Q: What does Stillinger-Weber (force field) give for monoclinic Hg4SeTe2S in Pm?
A: The transverse speed of sound in a polycrystal is 1.445 km/s and the elastic Debye temperature is 155.8 K.

Task: estimate the PET-MAD-S 1.6 (machine-learned potential) result for Zn4SiGe3N8 in P1.
Answer: transverse speed of sound in a polycrystal 3.886 km/s and elastic Debye temperature 569.3 K

Task: estimate the PBEsol result for orthorhombic AlNbO4 (aluminum niobate) in Pbcn.
Answer: transverse speed of sound in a polycrystal 4.785 km/s and elastic Debye temperature 737.3 K

Task: estimate the MACE-MPA-0 (machine-learned potential) result for YScTa2O8 in P2.
Answer: transverse speed of sound in a polycrystal 2.784 km/s and elastic Debye temperature 399.8 K

Q: What does PBEsol give for ScAl2In3N6 in Cm?
A: The transverse speed of sound in a polycrystal is 3.405 km/s and the elastic Debye temperature is 477.4 K.

Q: What does PBEsol give for cubic Cs2SrPbF6 (cesium strontium lead fluoride) in Fm-3m?
A: The transverse speed of sound in a polycrystal is 1.968 km/s and the elastic Debye temperature is 235.0 K.

Task: estimate the MACE-MPA-0 (machine-learned potential) result for tetragonal Zn4TeSeS2 in P-42m.
Answer: transverse speed of sound in a polycrystal 2.321 km/s and elastic Debye temperature 269.9 K

Q: What does GFN1-xTB (tight binding) give for monoclinic In2AlGaP4 (indium aluminum gallium phosphide) in Cm?
A: The transverse speed of sound in a polycrystal is 2.861 km/s and the elastic Debye temperature is 330.9 K.

Q: What does PBE+D3(BJ) give for CuAu-ordered GaAs0.5P0.5?
A: The transverse speed of sound in a polycrystal is 3.131 km/s and the elastic Debye temperature is 370.2 K.

Task: estimate the r2SCAN result for rhombohedral ordered GeTe0.75Se0.25 in R3m.
Answer: transverse speed of sound in a polycrystal 1.999 km/s and elastic Debye temperature 219.4 K

Task: estimate the SevenNet-l3i5 (machine-learned potential) result for Pb2AlGa3O8 in P1.
Answer: transverse speed of sound in a polycrystal 2.275 km/s and elastic Debye temperature 302.3 K

Task: estimate the r2SCAN result for tetragonal ordered Hf0.5Ti0.5N in P4/mmm.
Answer: transverse speed of sound in a polycrystal 4.297 km/s and elastic Debye temperature 643.9 K

Q: What does MACE-MPA-0 (machine-learned potential) give for Fe6CoNiB8 in C2?
A: The transverse speed of sound in a polycrystal is 4.607 km/s and the elastic Debye temperature is 767.8 K.

Q: What does r2SCAN give for cubic ordered Si0.75Ge0.25C in P-43m?
A: The transverse speed of sound in a polycrystal is 6.945 km/s and the elastic Debye temperature is 1031 K.

Task: estimate the MACE-MPA-0 (machine-learned potential) result for orthorhombic intermetallic Ni2Cu3Ag in Amm2.
Answer: transverse speed of sound in a polycrystal 2.450 km/s and elastic Debye temperature 351.1 K

Task: estimate the PET-OMAD-S (machine-learned potential) result for monoclinic Hf5Zr3C2N6 in Pm.
Answer: transverse speed of sound in a polycrystal 3.672 km/s and elastic Debye temperature 533.5 K